Computed values

Within GGA-PBEsol, Ca-doped polar orthorhombic ZrO2 (Pca2₁) with Ca on 3.12% of cation sites and charge-compensating vacancies on 1.56% of O sites (film orientation (001), biaxial strain -3%, one Zr31CaO63 SQS, switching path: uniform, via Pbcm, oxygen through the cation planes) (remark: the same calculation in r2SCAN+rVV10 missed its lab check; real films switch at far lower fields) is found to have a forward intrinsic coercive field (maximum-slope estimate from the switching path) of 16.0 MV/cm and a homogeneous-switching coercive field from the path's steepest slope, backward of 17.5 MV/cm. Within LDA, titanium-doped HfO2 in the polar Pca2_1 phase, Ti on 6.25% of cation sites (ε = +1% (biaxial), (111) film, Hf30Ti2O64 SQS supercell, uniform P reversal, spacer and polar layers trading places) (remark: the same calculation in r2SCAN+rVV10 missed its lab check; real films switch at far lower fields) is found to have a forward intrinsic coercive field (maximum-slope estimate from the switching path) of 15.2 MV/cm and a homogeneous-switching coercive field from the path's steepest slope, backward of 15.2 MV/cm. polar orthorhombic HfO2 (space group Pca2₁) ((001) film, biaxial strain ε = 0%, uniform switching, oxygen passing through the cation planes via the Pbcm structure) was studied in LDA (remark: the same calculation in r2SCAN+rVV10 missed its lab check; real films switch at far lower fields), where its forward intrinsic coercive field (maximum-slope estimate from the switching path) equals 18.5 MV/cm and its homogeneous-switching coercive field from the path's steepest slope, backward equals 18.5 MV/cm. Pca2₁ Hf0.5Zr0.5O2 with 3.12% Gd on cation sites and 1.56% F on anion sites (0 GPa, one Zr16Hf15GdO63F quasirandom supercell, spatially uniform +P to −P switching, tetragonal pathway) was studied in LDA (remark: the same calculation in r2SCAN+rVV10 missed its lab check; real films switch at far lower fields), where its forward intrinsic coercive field (maximum-slope estimate from the switching path) equals 12.7 MV/cm and its homogeneous-switching coercive field from the path's steepest slope, backward equals 13.5 MV/cm. Within r²SCAN, polar orthorhombic (Pca21) Hf0.5Zr0.5O2 with Mg on 3.12% of the cation sites and compensating vacancies on 1.56% of the O sites ((001) film at -3% biaxial strain, one quasi-random Zr16Hf15MgO63 cell, uniform polarization reversal with oxygen crossing the cation planes, through Pbcm) (remark: the same calculation in r2SCAN+rVV10 missed its lab check; real films switch at far lower fields) is found to have a forward intrinsic coercive field (maximum-slope estimate from the switching path) of 17.7 MV/cm and a homogeneous-switching coercive field from the path's steepest slope, backward of 18.0 MV/cm. Within r²SCAN, germanium-doped Hf0.5Zr0.5O2 in the polar Pca2_1 phase, Ge on 6.25% of cation sites (film orientation (001), biaxial strain 0%, one Hf15Zr15Ge2O64 SQS, switching path: uniform, via Pbcm, oxygen through the cation planes) (remark: the same calculation in r2SCAN+rVV10 missed its lab check; real films switch at far lower fields) is found to have a forward intrinsic coercive field (maximum-slope estimate from the switching path) of 19.8 MV/cm and a homogeneous-switching coercive field from the path's steepest slope, backward of 19.9 MV/cm. Within GGA-PBEsol, polar orthorhombic (Pca21) ZrO2 with Y on 6.25% of the cation sites, Ga on 6.25% of the cation sites and compensating vacancies on 3.12% of the O sites (stress-free, one quasi-random Zr28Y2Ga2O62 cell, uniform polarization reversal with oxygen crossing the cation planes, through Pbcm) (remark: the same calculation in r2SCAN+rVV10 missed its lab check; real films switch at far lower fields) is found to have a forward intrinsic coercive field (maximum-slope estimate from the switching path) of 14.2 MV/cm and a homogeneous-switching coercive field from the path's steepest slope, backward of 10.8 MV/cm. Within LDA, Pca2₁ Hf0.5Zr0.5O2 with 12.5% La on cation sites and 6.25% F on anion sites (0 GPa, one Hf14Zr14La4O60F4 quasirandom supercell, spatially uniform +P to −P switching, tetragonal pathway) (remark: the same calculation in r2SCAN+rVV10 missed its lab check; the tetragonal structure is distorted; real films switch at far lower fields) is found to have a forward intrinsic coercive field (maximum-slope estimate from the switching path) of 9.3 MV/cm and a homogeneous-switching coercive field from the path's steepest slope, backward of 7.4 MV/cm. silicon-doped HfO2 in the polar Pca2_1 phase, Si on 3.12% of cation sites (stress-free boundary conditions, one quasirandom Hf31SiO64 simulation cell, whole-cell polarization switching that swaps polar and spacer layers) was studied in r²SCAN (remark: the same calculation in r2SCAN+rVV10 missed its lab check; another path to the same state is lower; real films switch at far lower fields), where its forward intrinsic coercive field (maximum-slope estimate from the switching path) equals 14.0 MV/cm and its homogeneous-switching coercive field from the path's steepest slope, backward equals 14.0 MV/cm. Within GGA-PBEsol, wurtzite AlN with 16.7% Sc on the cation sublattice (film orientation (0001), biaxial strain +1%, one Al40Sc8N48 SQS, switching path: uniform, via layered hexagonal) (remark: the same calculation in r2SCAN+rVV10 missed its lab check; real films switch at far lower fields) is found to have a forward intrinsic coercive field (maximum-slope estimate from the switching path) of 22.8 MV/cm and a homogeneous-switching coercive field from the path's steepest slope, backward of 22.8 MV/cm. Y-doped polar orthorhombic Hf0.5Zr0.5O2 (Pca2₁) with Y on 6.25% of cation sites and charge-compensating vacancies on 1.56% of O sites (ε = +2% (biaxial), (001) film, Hf15Zr15Y2O63 SQS supercell, uniform P reversal, spacer and polar layers trading places) was studied in GGA-PBEsol (remark: the same calculation in r2SCAN+rVV10 missed its lab check; probably an upper bound; real films switch at far lower fields), where its forward intrinsic coercive field (maximum-slope estimate from the switching path) equals 27.3 MV/cm and its homogeneous-switching coercive field from the path's steepest slope, backward equals 28.9 MV/cm. Mg-doped wurtzite ZnO with Mg on 25% of cation sites, filling adjacent (0001) planes one after another (stress-free Zn36Mg12O48 supercell, coherent polarization reversal via the layered hexagonal structure) was studied in LDA (remark: the same calculation in r2SCAN+rVV10 missed its lab check; real films switch at far lower fields), where its forward intrinsic coercive field (maximum-slope estimate from the switching path) equals 15.0 MV/cm and its homogeneous-switching coercive field from the path's steepest slope, backward equals 15.0 MV/cm. wurtzite AlN with 4.17% B on the cation sublattice (film orientation (0001), biaxial strain +2%, one Al46B2N48 SQS, switching path: uniform, via layered hexagonal) was studied in r²SCAN (remark: the same calculation in r2SCAN+rVV10 missed its lab check; real films switch at far lower fields), where its forward intrinsic coercive field (maximum-slope estimate from the switching path) equals 30.6 MV/cm and its homogeneous-switching coercive field from the path's steepest slope, backward equals 30.6 MV/cm. ZrO2, polar orthorhombic Pca21 structure, O sublattice 4.69% vacant with no charge compensation (unstressed, Zr32O61 simulation cell, uniform polarization switching through a tetragonal intermediate structure) was studied in r²SCAN+rVV10 (remark: this method missed its lab check; real films switch at far lower fields), where its forward intrinsic coercive field (maximum-slope estimate from the switching path) equals 11.2 MV/cm and its homogeneous-switching coercive field from the path's steepest slope, backward equals 11.3 MV/cm. Within r²SCAN+rVV10, Sc-doped polar orthorhombic Hf0.5Zr0.5O2 (Pca2₁) with Sc on 6.25% of cation sites and charge-compensating vacancies on 1.56% of O sites (Hf15Zr15Sc2O63 SQS (one configuration), (001) film strained biaxially by +1%, collective polarization reversal, o-t-o path) (remark: this method missed its lab check; real films switch at far lower fields) is found to have a forward intrinsic coercive field (maximum-slope estimate from the switching path) of 11.0 MV/cm and a homogeneous-switching coercive field from the path's steepest slope, backward of 10.6 MV/cm. Within LDA, wurtzite GaN with Zn on 33.3% of the cation sites and Ta on 16.7% of the cation sites (stress-free, one quasi-random Ga24Zn16Ta8N48 cell, uniform polarization reversal through the layered hexagonal structure) (remark: the same calculation in r2SCAN+rVV10 missed its lab check; real films switch at far lower fields) is found to have a forward intrinsic coercive field (maximum-slope estimate from the switching path) of 16.3 MV/cm and a homogeneous-switching coercive field from the path's steepest slope, backward of 19.7 MV/cm.